Simulation summary

RPBE on rescaled r²SCAN geometries gives an isolated 1.07 nm thick (0001) slab of ruthenium (Ru) in P63/mmc (5 atomic layers) (remark: not checked against measurements) an energy per atom relative to the bulk crystal at 0 K of 0.392 eV/atom and an energy relative to bulk, normalised to the nominal surface area (T = 0 K) of 2.42 J/m2.
PBEsol on rescaled r²SCAN geometries gives a free-standing 0.4 nm thick (110) film of Rh in Fm-3m (3 atomic layers) (remark: not checked against measurements) an energy per atom relative to the bulk crystal at 0 K of 1.182 eV/atom and an energy relative to bulk, normalised to the nominal surface area (T = 0 K) of 2.81 J/m2.
r2SCAN meta-GGA gives a freestanding nanowire (growth direction [111], diameter 0.78 nm) of scandium trialuminide (Al3Sc) in Pm-3m (20 atoms per repeat, as Al15Sc5) (remark: not checked against measurements; magnetic here, unlike the bulk, perhaps spuriously) an energy per atom relative to the bulk crystal at 0 K of 0.922 eV/atom and an energy relative to bulk, normalised to the nominal surface area (T = 0 K) of 1.70 J/m2.
RPBE on rescaled r²SCAN geometries gives an isolated 0.62 nm thick (111) slab of copper (Cu) in Fm-3m (3 atomic layers) (remark: not checked against measurements) an energy per atom relative to the bulk crystal at 0 K of 0.265 eV/atom and an energy relative to bulk, normalised to the nominal surface area (T = 0 K) of 1.09 J/m2.